[r2SCAN] AgInSe4Si in I-4, tetragonal: hole eff. mass (directional harmonic avg.) = 1.049 m_e
[PET-OMat-S (machine-learned potential)] Co2Cr in Immm, orthorhombic: shear modulus (VRH average) = 118.2 GPa, polycrystalline Young's modulus (Hill) = 295.5 GPa, polycrystalline Poisson's ratio ν (Hill average) = 0.250, longitudinal sound speed in the polycrystalline material = 6.346 km/s, transverse elastic wave velocity in the polycrystal = 3.663 km/s, elastic Debye temperature θ_D = 549.9 K
[r²SCAN+D3(BJ)] MgS (magnesium sulfide) in P42/mnm, tetragonal: calculated band gap = 4.08 eV
[HISS] Hf3MgO4 in Pm-3m, cubic, cell parameters taken from MgHf3N4: D(E) averaged from about 0.2 eV below to about 0.2 eV above E_F = 0.445 states/eV per atom
[LDA] HfZn3 in Pm-3m, on the lattice of NbZn3: D(E) averaged from about 0.2 eV below to about 0.2 eV above E_F = 0.552 states/eV per atom, mean magnitude of the group velocity on the Fermi surface = 5.008 10⁵ m/s, shear modulus (VRH average) = 66.56 GPa, polycrystalline Young's modulus (Hill) = 176.6 GPa, elastic constant C11 = 213.1 GPa, elastic constant C12 = 147.8 GPa
[r2SCAN] MgAs2 in I4122 (remark: without LO-TO splitting): highest Γ-point phonon frequency = 287 cm-1
[r2SCAN] MoNi in P4/nmm: formation energy from the elements = 0.12 eV atom⁻¹
[PBEsol] AgF6GaSn in P3, trigonal, (0001) biaxial strain, ε = +3% (remark: without LO-TO splitting): highest Γ-point phonon frequency = 488 cm-1
[HSE06] InLiPdZr in F-43m, cubic: calculated band gap = 0.83 eV
[r²SCAN+D3(BJ)-ATM] ClCsF6 in R-3, rhombohedral, +1.6% (0001) biaxial strain, out-of-plane dimension fixed: frequency of the lowest Γ-point optical mode (negative values denote imaginary frequencies) = 58.48 cm-1, average ε_∞ = 2.396, direction-averaged n(0) = 1.548, double refraction (n_e − n_o) = 0.020
[PBEsol] Au2GaMn in Fm-3m, cubic, uniaxial strain ε = -1.2% along [110] (remark: doubtful: a reported test of magnetic order or of stability may not show what is said of it): E_strain = -0.092 meV atom⁻¹
[HSE06] Zr2RuHg in P4/mmm: calculated band gap = 0.00 eV
[PET-OMat-S (machine-learned potential)] HfTi5W2Zn4 in I4/mmm, tetragonal: elastic constant C44 = 61.59 GPa, polycrystalline Poisson's ratio ν (Hill average) = 0.322, longitudinal sound speed in the polycrystalline material = 4.645 km/s, transverse elastic wave velocity in the polycrystal = 2.381 km/s, elastic Debye temperature θ_D = 313.0 K
[MS-B86bl] BeCl6GeK2 in R3, rhombohedral: formation energy from the elements = -1.46 eV atom⁻¹
[r2SCAN] OPdRb2Se in Imm2, orthorhombic (remark: without LO-TO splitting): highest Γ-point phonon frequency = 417 cm-1
[r2SCAN] NbV2Si6 in C222: lattice parameter a = 4.657 Å, length of lattice vector b = 7.990 Å, unit-cell parameter c = 6.408 Å, density ρ = 5.060 g/cm³, mean nearest-neighbour distance = 2.490 Å
[HSE06] Cu3In2O6Sc in C2/m, monoclinic, cell parameters taken from Cu3In2AlO6: calculated minimum direct band gap = 2.698 eV
[r2SCAN] MoV in Pm-3m, cubic: density ρ = 8.538 g/cm³, mean nearest-neighbour distance = 2.647 Å, lattice parameter a = 3.057 Å, average of the 8 shortest interatomic distances from the V site = 2.647 Å
[HSE06] MgNaO4V in Cmcm, orthorhombic: calculated band gap = 5.23 eV
[r²SCAN+SOC] Ta3C2 in P-3m1: formation energy from the elements = -0.66 eV atom⁻¹
[r2SCAN] Pb2SnSrTe4 in P2/m, monoclinic: frequency of the lowest Γ-point optical mode (negative values denote imaginary frequencies) = -40.07 cm-1
[r²SCAN+D3(BJ)-ATM] Cu2Rb2SSe in Amm2, orthorhombic, cell parameters taken from Cs2Cu2SSe: static ε_r = 8.7
[PET-OMat-S (machine-learned potential)] AlPbO3 in P-31m, -1% uniaxial strain along [11-20]: E_strain = 0.779 meV atom⁻¹, uniaxial stress σ (positive in tension) = -1.582 GPa
[PBEsol] CuPPd in F-43m, cubic: formation energy from the elements = -0.25 eV atom⁻¹